Calculated properties

HSE06@PBE run on Mg₂Hg₂Se₂TeS (Pm) finished: calculated bandgap = 0.76 eV